| crystal | symmetry | case | theory | remark | result |
|---|---|---|---|---|---|
| RhSi | Pnma | Ga migration by the vacancy mechanism, on Si's site, paired with a vacancy of Si, axes b < a < c | DFT (r2SCAN) | - | Bader charge of Ga in the lowest-energy configuration 0.56 e; local magnetic moment on Ga in the most stable configuration 0 μ_B; ΔV_rel (ground state) -1.4 Å3; closest Ga-Rh contact in the lowest-energy structure 2.48 Å; closest Ga-Si contact in the lowest-energy structure 2.62 Å |
| fluorine-terminated m-ZrO₂(1̄11) with a F surface density of 18.0 nm⁻² | - | ligand transfer F* + AlH(CH3)2 → H* + AlF(CH3)2, which hands H to a top Zr atom (originally bonded to 5 F and 3 O), periodic surface cell, 1.33 nm² in area | RPBE//r2SCAN+rVV10 | not checked against measurements; the starting site has a lower form; the surface is metastable, as it has a lower form | initial-state adsorption energy E_ads (negative values indicate binding) -0.57 eV; reaction energy to the adsorbed products, referenced to the separated reactants, excluding desorption -0.31 eV; energy of reaction from isolated reactants to desorbed products, with the surface in its most stable structure found -0.51 eV |
| B1 PbS | - | Y-for-Pb substitution (Y_Pb) | r2SCAN+rVV10 with HSE06 band edges | a further charge may be stable; this method missed its lab check | maximum stable charge state, q_max 1 e; lowest stable charge state q 0.00 e |
| gaseous SbClBr | - | name: bromochloroantimony | G0W0@ωB97X-D3(BJ)//ωB97X-D3(BJ) | not checked against measurements | EB of occupied level 1 (numbered from the HOMO, degenerate levels grouped) 8.4 eV; EB of occupied level 2 (numbered from the HOMO, degenerate levels grouped) 10.8 eV; EB of occupied level 3 (numbered from the HOMO, degenerate levels grouped) 11.0 eV; EB of occupied level 4 (numbered from the HOMO, degenerate levels grouped) 11.0 eV; EB of occupied level 5 (numbered from the HOMO, degenerate levels grouped) 11.2 eV; EB of occupied level 6 (numbered from the HOMO, degenerate levels grouped) 11.4 eV |
| low-cristobalite SiO₂(101) with 4.9 single silanol groups per square nanometre | - | reaction Hf-O-H* + AlMe3 → Hf-O-AlMe2* + CH4 (next cycle's ligand exchange; following O-H* + HfCl4 → O-HfCl3* + HCl and then O-HfCl3* + H2O → O-HfCl2(OH)* + HCl and then O-HfCl2(OH)* + H2O → O-HfCl(OH)2* + HCl and then O-HfCl(OH)2* + H2O → O-Hf(OH)3* + HCl; the grafted Hf is bonded to one O and one OH of the surface), slab model with a 1.63 nm² lateral cell | RPBE//r2SCAN+rVV10 | r2SCAN+rVV10 missed its lab check on barriers | ΔE‡ (largest minimum-to-saddle-point energy rise) 0.70 eV; transition-state energy relative to the separated reactants 0.22 eV; back-reaction barrier (largest minimum-to-saddle climb) 1.68 eV |
| amorphous In-Zn oxide (In:Zn = 5:1) | - | O atom (bonded to 1 In and 2 Zn; to 2 In and 2 Zn without the defect; 3.13 Å from the defect) at interstitial H (charge -1; as a hydroxyl; nearest metals Zn at 2.5 Å, In at 2.7 Å, In at 2.9 Å, In at 2.9 Å and In at 3.1 Å) | DFT (r2SCAN) | such values missed their lab check; a learned potential made the glass; it may ionize in a larger cell; metals trap two of the electrons, and in HSE06 such forms are almost never as stable as charge +1; includes a lasting rearrangement of the glass | ¹⁷O C_Q 3.72 MHz; asymmetry parameter of the nuclear quadrupole interaction 0.24 |
| amorphous InGaZnO₄ with an amorphous SiO₂ overlayer | - | O atom (bonded to 2 Si at 1.60 to 1.63 Å with an angle of 158°; 4.6 Å from the defect's centre; 1.3 Å into the amorphous SiO2 from the interface) at an O vacancy with added F (charge +1; 5.7 Å into the amorphous SiO2 from the interface) in a stack | PBEsol ΔSCF on HSE06 geometries | atoms' shifts narrowly missed their lab check; one small model of the interface; includes this model's interface dipole | O 1s XPS peak shift toward higher binding energy from the average position inside the amorphous InGaZnO₄ before the defect is introduced 1.46 eV; initial-state O 1s CLS vs. the mean line of the defect-free a-InGaZnO₄ interior -0.10 eV; final-state contribution to the O 1s core-level shift relative to the mean line inside defect-free amorphous InGaZnO₄ 1.56 eV |
| an N dangling bond (backed by two Si) near the interface of Si3N4 on the polar faces of Al0.25Ga0.75N | - | 2.7 Å into the amorphous Si3N4 from interface 1, the metal face, (0001), of Al0.25Ga0.75N against Si3N4, total charge +1, reaction: among the atoms of N-H + H on an anion, a step that breaks Al-H, N-H and N-H and forms H-H and N-H | DFT (r2SCAN) | one path at one site in one model; not checked against measurements | EFS − EIS 0.08 eV |